PdNi2Zr2 (space group Immm), spin-orbit: if heavy
functional: r²SCAN with the coupling to phonons
electronic heat capacity coefficient calculated with r2SCAN, after any correction for spin-orbit interaction: 17.50 mJ/(mol K²)

RuZr3O (space group Pnma)
functional: r²SCAN with the coupling to phonons
electronic heat capacity coefficient calculated with r2SCAN, after any correction for spin-orbit interaction: 10.77 mJ/(mol K²)